Computed values

Cd6ZnS2Se5 [R3m]; DFT-HSE06; computed widest gap near the Fermi level: 1.600 eV; computed gap between filled and empty levels: 1.600 eV